DFT results

## Li₂SiSrTe₄ [I4̄2m], (001) biaxial strain, ε = +0.8%
hybrid DFT (HSE06) results
softest optical mode frequency at q = 0 (negative if unstable): 51.52 cm^-1

## AgZn₂Zr [P4/mmm]
hybrid DFT (HSE06) results
softest optical mode frequency at q = 0 (negative if unstable): 105.7 cm^-1